{"formula": "cubic BiIrS", "sg": "No. 198", "xc": "r²SCAN+D3(BJ)+SOC", "theoretical electronic band gap [eV]": 0.80}
{"formula": "trigonal Hf2S5SeSn", "sg": "No. 156", "xc": "HSE06+D3", "average electron effective mass [m_0]": 0.50}
{"formula": "tetragonal GeO6ScTa", "sg": "No. 102", "xc": "r²SCAN", "Debye temperature Θ_D from the average sound velocity [K]": 620.4}
{"formula": "triclinic Cu4PbZn", "sg": "No. 2", "xc": "SOGGA11", "remark": "doubtful: it includes the strain energy of another functional's geometry", "formation energy from the elements [eV atom⁻¹]": 0.11}